Within DFT-PBEsol, the (1 1 0) face of AuUCsSe₃ [Cmcm, orthorhombic] (8.0 Å thick layer) is found to have an average distance from each atom to its closest neighbor of 2.713 angstrom, a vertical distance between the film's topmost and bottommost nuclei of 6.749 angstrom and a minimum interatomic distance of 2.449 angstrom. Within SCAN, an atomically thin sheet of HfSe₂ [R-3m, rhombohedral] (4-layer-thick film) is found to have an ionization energy of 5.8 eV. A neutral nitrogen vacancy (V_N) (next to 6 Zr) in ordered Hf₀.₂₅Zr₀.₇₅N [P-6m2, hexagonal] (32-atom simulation cell) was studied in OFR2, where its N(E) within ~0.4 eV of E_F equals 0.314 states/eV per atom. The (1 0 0) face of SnCuAg₂Se₄ [I-4, tetragonal] (11.7 Å thick layer) was studied in HSEsol, where its calculated direct gap E_g,dir equals 0.262 eV. A neutral barium vacancy (V_Ba) (site 2 of 2) in SnTi₂Ba₃O₉ [P-3m1, trigonal] (30-atom simulation cell) was studied in DD-r2SCANH (remark: doubtful: a hybrid seldom loses a moment, so this one has probably kept a false state from its start), where its calculated maximum gap around the Fermi energy equals 3.285 eV, its calculated energy separation between the highest filled and lowest empty states equals 0.000 eV, its total spin moment m_s of the cell equals 0.000 Bohr magnetons and its highest spin moment of any atom equals 0.010 Bohr magnetons. Ru₃Sr₂O₈ [C2/m, monoclinic] was studied in DFT (r2SCAN), where its a equals 11.68 angstrom, its lattice parameter b equals 6.353 angstrom, its lattice constant c equals 5.163 angstrom, its ρ equals 5.600 g/cc, its average distance from each atom to its closest neighbor equals 2.056 angstrom and its β angle of the conventional unit cell equals 110.1 °. Within hybrid DFT (HSE06), the (1 1 0) face of ordered Sn₀.₄Ge₀.₂Si₀.₄ [C2/m, monoclinic] (H-capped slab of thickness 8.2 Å) (remark: doubtful: it includes the strain energy of another functional's geometry) is found to have a γ (relative to bulk and molecular H₂) of 0.285 J/m^2. A neutral calcium vacancy (V_Ca) in InZn₂Ca₂ [P4/mbm, tetragonal] (30-atom cell, μ_i = μ_i(pure element)) was studied in DFT-PBEsol, where its E_form equals 2.0 eV. An indium substitutional on tin (In_Sn) (site 4 of 5) in Sn₅Cu₆Au [Pm, monoclinic] (1/10 substitution) was studied in hybrid DFT (HSE06), where its N(E) within ~0.4 eV of E_F equals 0.308 states/eV per atom. Within DFT-PBEsol, Ni₈Pt₃Fe₃Mn₂ [Pm, monoclinic] is found to have an a of 4.417 angstrom, a lattice parameter b of 5.117 angstrom and a lattice constant c of 8.534 angstrom. A tellurium substitutional on sulfur (Te_S) (site 1 of 3) in orpiment (As₂S₃) (1/24 substitution) was studied in DFT (LDA) (remark: doubtful: it includes the strain energy of another functional's geometry), where its substitution energy equals 0.5 eV. Within optPBE-vdW, a cadmium substitutional on magnesium (Cd_Mg) in Zn₃AuMg₂ [R-3m, rhombohedral] (1/8 substitution) is found to have a N(E) within ~0.4 eV of E_F of 0.247 states/eV per atom. LaPdAl11 [C2/m] was studied in hybrid DFT (HSE06), where its N(E) within ~0.4 eV of E_F equals 0.372 states/eV per atom. Within DFT (r2SCAN), a neutral palladium vacancy (V_Pd) in Pd₂Nb₃ [I4/mmm, tetragonal] (25-atom simulation cell) is found to have a N(E) within ~0.4 eV of E_F of 0.765 states/eV per atom. Within DFT (r2SCAN), a neutral selenium vacancy (V_Se) (site 5 of 6) in TlYP₂Se₆ [P2₁, monoclinic] (40-atom simulation cell) is found to have an average nearest-neighbor outward relaxation at the defect site of -0.285 angstrom and a maximum host-atom displacement of 0.310 angstrom. Ga₃Ag₃Mg [R-3, rhombohedral] was studied in PET-OMat-S (machine-learned potential), where its G_Hill equals 22.56 GPa, its Young's modulus (Voigt–Reuss–Hill average) equals 59.79 GPa, its C11 equals 79.41 GPa, its C12 equals 32.36 GPa, its C13 equals 41.33 GPa and its C33 equals 149.6 GPa.